First-principles data

r²SCAN+rVV10 predicts that CuI₂In in I4/mcm, No. 140 has a volume per atom of 30.1 Å³ per atom.
r2SCAN meta-GGA predicts that CuNa₆O₆Pd₂ in Cmmm, No. 65 has a theoretical minimum direct band gap of 0.93 eV.